First-principles data

Calculations on the (010) facet of CaSn2Se3 in C2/m (t_film = 19.0 Å) with r²SCAN yield a valence band maximum below the vacuum level of 5.00 eV.
With r²SCAN, we obtain for the (110) facet of Pb3SnS2Se2 in P4/mmm (t_film = 6.0 Å) a valence band maximum below the vacuum level of 4.50 eV.
With HSE06@PBE, we obtain for a 2D form of Sn3S4Se2 in C2/m (thickness of 2 layers) a valence band maximum below the vacuum level of 6.62 eV.
With r²SCAN, we obtain for the (001) facet of NaCuF3 in Pnma (t_film = 8.1 Å) a valence band maximum below the vacuum level of 6.61 eV.
Calculations on the (010) facet of ordered Al0.8Ga0.2P0.6As0.4 in Cm (t_film = 7.8 Å) with r²SCAN yield a valence band maximum below the vacuum level of 5.78 eV.
Calculations on the (100) facet of KBiO2 in C2/c (t_film = 6.4 Å) with TPSS yield a valence band maximum below the vacuum level of 4.89 eV.
With r²SCAN, we obtain for the (010) facet of MnBiS2Cl in Pnma (t_film = 3.8 Å) (remark: not the ground state) a valence band maximum below the vacuum level of 5.91 eV.
Calculations on the (101) facet of Rb2PoCl6 in I4/m (t_film = 17.9 Å) with HSEsol yield a valence band maximum below the vacuum level of 7.39 eV.
With HSE06, we obtain for a thin (010)-oriented layer of CaZrO3 (around 10 Å in thickness, indices relative to the ordered structure's axes, outermost Ca exchanged for Zn) a valence band maximum below the vacuum level of 6.95 eV.
Calculations on the (11-20) surface of LaAuZnAs2 in P3m1 (6.5 Å film) with vdW-DF3-opt1 yield a valence band maximum below the vacuum level of 4.22 eV.
Calculations on a 2D form of ZrPtSSe3 in Pm (1-layer) with r2SCAN+D3(BJ) (remark: doubtful) yield a valence band maximum below the vacuum level of 5.71 eV.
With mTASK, we obtain for a sheet of SiSSe in P21/c (1 layer) a valence band maximum below the vacuum level of 6.65 eV.
Calculations on the (010) facet of ordered AlP0.25As0.25Sb0.5 in Cm (t_film = 6.2 Å) with HSEsol yield a valence band maximum below the vacuum level of 5.66 eV.
With r2SCAN+rVV10, we obtain for the (001) facet of Cu2ZrS3 in C2/m (t_film = 6.4 Å) a valence band maximum below the vacuum level of 4.64 eV.
Calculations on the (100) facet of YNbN2 in Pnma (t_film = 8.4 Å) with r²SCAN yield a valence band maximum below the vacuum level of 3.92 eV.
Calculations on a 2D form of SbSe2 in C2/m (thickness of 2 layers) with rMGGAC yield a valence band maximum below the vacuum level of 5.44 eV.
Calculations on the (010) facet of Mg3S2Se in Cc (t_film = 18.3 Å) with HISS yield a valence band maximum below the vacuum level of 7.29 eV.
Calculations on a 2D form of ordered ReS0.5SeTe0.5 in P-1 (1-layer) with LAK yield a valence band maximum below the vacuum level of 5.22 eV.
With HISS, we obtain for the (010) facet of YZrSe3 in P21/m (t_film = 3.8 Å) (remark: doubtful: this k-mesh is coarse for a metal) a valence band maximum below the vacuum level of 4.89 eV.
Calculations on the (001) facet of ordered Si0.5Sn0.5 in P4322 (4.5 Å film with H-terminated surfaces) with MS-B86bl yield a valence band maximum below the vacuum level of 5.53 eV.
With HSE06, we obtain for the (100) facet of Cs2PtF4Cl2 in I4/mmm (t_film = 3.5 Å) a valence band maximum below the vacuum level of 7.55 eV.
With HSE06, we obtain for the (010) surface of AlBN2 in Pc (16.9 Å film) a valence band maximum below the vacuum level of 5.65 eV.
With vdW-DF, we obtain for the (11-20) facet of CdInPSe in R3m (t_film = 10.5 Å) a valence band maximum below the vacuum level of 5.52 eV.
With r²SCAN, we obtain for the (100) facet of Cs2SnCl3Br in I4mm (t_film = 8.2 Å) a valence band maximum below the vacuum level of 4.75 eV.